Calculated properties

r2SCAN with spin–orbit coupling predicts that the yttrium gallium chloride YGaCl4 (No. 15) has a spin-orbit-induced spin splitting in the valence band of 0.00 meV, a VB spin-splitting coefficient α of 0.00 eV Å, a conduction-electron spin splitting of 0.00 meV and a SOC-induced spin-splitting parameter α (conduction band) of 0.00 eV Å.
r2SCAN gives VNiRuIr intermetallic (No. 47) a per-atom electron population of the occupied V(3d) states of 3.8, an occupied V 3d band center relative to the Fermi level of -2.71 eV, a per-atom electron population of the occupied Ni(3d) states of 8.7, an occupied Ni 3d band center relative to the Fermi level of -2.41 eV, a per-atom electron population of the occupied Ru(4d) states of 7.3 and an occupied Ru 4d band center relative to the Fermi level of -3.14 eV.
r2SCAN gives the scandium zirconium phosphide Sc5ZrP6 (No. 12) a volume per atom of 18.7 Å³ per atom.
r2SCAN+U predicts that NaHg2UCl6 (Fm-3m) has an effective valence band density of states (300 K) of 4.9e+20 cm^-3, a separation of the two highest valence bands in the VBM spin channel of 0.00 eV and an energy spacing ΔE between the α- and β-spin valence-band tops of 0.01 eV.
HSE06 predicts that AgCs3O8Te2 (No. 164) has a theoretical direct gap Eg^dir of 3.36 eV, a theoretical SOC-corrected band gap of 3.28 eV and a theoretical Eg^dir (with SOC) of 3.31 eV.
r2SCAN predicts that La5YAu6 intermetallic (No. 71) has an E_f of -0.85 eV/atom.
r2SCAN+rVV10 gives the niobium telluride NbTe3 (No. 63) a per-atom electron population of the occupied Nb(4d) states of 4.2, an occupied Nb 4d band center relative to the Fermi level of -3.03 eV, a per-atom electron population of the occupied Te(5s) states of 1.8, an occupied Te 5s band center relative to the Fermi level of -11.87 eV, a per-atom electron population of the occupied Te(5p) states of 4.1 and an occupied Te 5p band center relative to the Fermi level of -3.59 eV.
r2SCAN predicts that the sodium copper gallium fluoride NaCuGaF6 (No. 163) has a convex hull distance ΔE_hull of 18 meV atom⁻¹, a cohesive energy (E_coh) of 4.03 eV/atom and a volumetric mass density of 4.00 g cm⁻³.
r2SCAN predicts that the zirconium vanadium silver nitride Zr2VAgN (No. 123) has a 400–700 nm absorption cross section per volume of a sphere in water in the small-particle limit of 15 μm²/μm³ and a 700–1350 nm absorption cross section per volume of a sphere in water in the small-particle limit of 5.3 μm²/μm³.
r2SCAN gives ZrCu2Zn intermetallic (No. 216) a minimum Cu–Cu interatomic distance of 2.67 Å and a Zr–Zn nearest-neighbor distance of 2.67 Å.
r2SCAN gives La4Rh2Zn5 (P2/m) an ωp of 3.29 eV, a Fermi-surface rms average of vF of 3.65 ×10⁵ m/s, a ρλ of 17.9 ×10⁻¹⁶ Ω m², a min. plasma freq. of 2.56 eV, a maximum plasma frequency of 3.90 eV and a ρλ along the most favorable axis of 13.4 ×10⁻¹⁶ Ω m².
r2SCAN gives NaBN2H6 (P21/c) a per-atom electron population of the occupied B(2p) states of 2.4, a band center ε_2p − E_VBM of occupied B states of -2.84 eV, a per-atom electron population of the occupied N(2p) states of 3.8, a band center ε_2p − E_VBM of occupied N states of -4.16 eV, a per-atom electron population of the occupied H(1s) states of 0.8 and a band center ε_1s − E_VBM of occupied H states of -4.12 eV.